{"formula": "Zn2CuRu", "sg": "P4/mmm, no. 123", "xc": "r2SCAN", "ρ [g/cm^3]": 9.457, "average nearest-neighbour interatomic distance [Å]": 2.558}
{"formula": "C6H6INO", "sg": "P2_1, no. 4", "case": "at 1.5 GPa", "xc": "HSE06+D3", "ρ [g/cm^3]": 2.463, "average nearest-neighbour interatomic distance [Å]": 1.190, "d_min(C–first shell) [Å]": 1.080, "longest C–neighbour distance in the first coordination sphere [Å]": 1.499, "relative volume change [%]": -9.847}